We ran r²SCAN+U on Fe3 Ga1 O6 [Ima2, #46] and found that its maximum local moment m_max is 3.96 Bohr magnetons, its spontaneous magnetization is 1.07 T and its magnetic energy difference ΔE = E_other − EFM (lowest-energy other order) is -113 meV per magnetic atom.
When Al1 Li1 Si1 Te4 [I-4, #82] is calculated with r²SCAN+rVV10, the net magnetic moment μ is 0.00 μ_B/atom.
We ran DFT (PBE) on Ca1 Li4 Te3 [R-3m, #166] and found that its theoretical band gap Eg is 2.37 eV.
When Cu2SiTe3 [Imm2] is calculated with HSE06 with spin-orbit coupling, the theoretical band gap Eg is 0.00 eV.